DFT results

crystal & case & functional & remark & result \\
\hline
w-aluminum nitride & Ga at the Al position paired with a missing N atom (GaAl–VN), net spin moment: 0 μB for charge +1, 1 μB for charge 0 & HSE & such values missed their lab check & reorganisation energy λ for q = +1, starting at the q = 0 equilibrium geometry 0.86 eV; Huang–Rhys factor S for relaxation in charge state +1 from the geometry of charge state 0 19; effective mode energy in charge state +1, one-dimensional +1/0 configuration coordinate 38 meV; reorganisation energy λ for q = 0, starting at the q = +1 equilibrium geometry 0.86 eV; Huang–Rhys factor S for relaxation in charge state 0 from the geometry of charge state +1 18; effective mode energy in charge state 0, one-dimensional +1/0 configuration coordinate 40 meV \\
Cs adatom on a free-standing 1T-HfS2 monolayer containing a single top-layer S vacancy & TS for passing through the sheet & r2SCAN+rVV10 & - & vertical displacement from the sheet midplane, upward positive -0.77 Å; Bader partial charge of cesium 0.73 e; nearest-neighbour Cs–S distance 2.99 Å; nearest-neighbour Cs–Hf distance 3.57 Å; energy cost of deforming the sheet 5.02 eV \\